Simulation summary

## zinc oxide (ZnO), Fe<sub>i</sub>, q = +2, S = 4/2, n<sub>def</sub> = 1×10²⁰ cm⁻³, without phonon–carrier scattering, orientational average
PBEsol (partly with r2SCAN force constants) + T-matrix and Boltzmann transport results
remark: the same calculation in r2SCAN missed its lab check on dopants that give free carriers; the defect's scattering is probably a little low; leaves out scattering by the defect's spin or reorientation; sensitive to a small gap between the defect's levels
lattice thermal conductivity at 300 K (with only the defect's force-constant change, as if it had no mass): 27.0 W/(m K)

## In-Ga-O in the amorphous phase (In:Ga at. ratio 3:1), O atom (neighbours Ga at 1.96 Å (which has 4 O), In at 2.07 Å (5 O), In at 2.08 Å (5 O); 3.62 Å from the defect) at interstitial H (charge -1; as H on metal; nearest metals Ga at 1.7 Å, In at 2.3 Å, Ga at 2.9 Å, Ga at 3.2 Å and In at 3.3 Å)
r2SCAN results
remark: such values missed their lab check; a learned potential made the glass; usually not the lowest form at this charge; the sign means little, as η is near 1
quadrupole coupling C_Q of ¹⁷O: -3.25 MHz
field-gradient asymmetry η: 0.98

## clean Mo(110), band of the in-plane vibration of H bonded to three Mo (mixed with the up-and-down vibration of H bonded to three Mo; the 3rd highest in wavenumber of 3 such; 2 modes per cell) at the reacting site after the step SiH3* → SiH2* + H* (earlier: SiH4 dissociates at its bond to H), 1.1 nm² supercell
r2SCAN+rVV10 results
remark: not checked against measurements; the product may have lower forms
infrared intensity (per cell, field normal to the surface): 0.3 km/mol

## aqueous conversion of [Mn(C10H12N2O8)(H2O)]²⁻ (pentagonal bipyramidal, sextet, ligand bound by 2 amine N and 4 carboxyl O) to [Mn(C10H12N2O8)(H2O)2]²⁻ (capped octahedral, sextet, ligand bound by 2 amine N and 3 carboxyl O), balanced by liquid water; ligand, in any protonation state: ethylenediaminetetraacetate
ωB97M-V/SMD//B3LYP-D4 with no outer waters results
remark: not checked against measurements
standard Gibbs energy change at 25 °C: 27.8 kJ/mol

## Br-covered Si(100)-p(2×1) with all dimers doubly occupied (one Br per dimer Si), C atom (in CH3; bonded to 3 H, and to Si of the surface) of reacted GaMe3 (split into C2H6BrGa (with Br from the slab, with no bond to the surface) and CH3 (on Si)), surface concentration Γ = 0.85 nm⁻²
HSE06 ΔSCF on r2SCAN+rVV10 geometries results
remark: its lab check passed, but had no case like this; other products may be lower
core-level C 1s binding energy (from the vacuum level of the adsorbate-free surface, calibrated to one measured line): 289.02 eV

## a-InGaZnO (In:Ga:Zn = 1:2:1), O atom (neighbours Ga at 1.82 Å (which has 4 O), Ga at 1.95 Å (5 O), Ga at 1.98 Å (5 O)), quenched structure 8, no defects, broadening of 1 eV, energy axis shifted so the ZnO peak matches experiment
LAK with a full core hole on r2SCAN geometries results
remark: not checked against measurements; a learned potential made the glass
peak cross-section of the O K-edge absorption (1st of 3 peaks): 1.03 Mb
peak cross-section of the O K-edge absorption (2nd of 3 peaks): 0.81 Mb
peak cross-section of the O K-edge absorption (3rd of 3 peaks): 0.37 Mb

## Hf<sub>0.5</sub>Zr<sub>0.5</sub>O<sub>2</sub>:(Y,P) in the polar Pca2₁ phase, on 6.25% and 6.25% of cation sites respectively, σ = 0, Hf<sub>14</sub>Zr<sub>14</sub>Y<sub>2</sub>P<sub>2</sub>O<sub>64</sub> SQS (one configuration), monodomain, direction 1 = longest axis, direction 3 = +P defined from the fluorite structure
HSE06 results
remark: not checked against measurements
piezoelectric constant d31: -9.2 pm/V
piezoelectric constant d32: -7.0 pm/V
piezoelectric constant d15: -6.9 pm/V
piezoelectric constant d24: 7.5 pm/V

## bilayer of HfSSe (S-Hf-Se from the bottom) on HfSSe (Se-Hf-S from the bottom) in AcB CaB stacking, stacking sequence read from the bottom up, capital letters denote anions
r2SCAN+rVV10 results
remark: not checked against measurements
interlayer spacing between the facing atomic planes: 3.099 Å
electrostatic potential step (vacuum above minus below): -13.7 mV
interlayer shear mode of rigid layers: 12.1 cm-1
interlayer breathing mode of rigid layers: 27.8 cm-1
mean electrostatic potential at the upper layer's atoms minus the lower's: -8.3 mV
electron transfer from the lower layer to the upper: 0.35 ×10¹² cm⁻²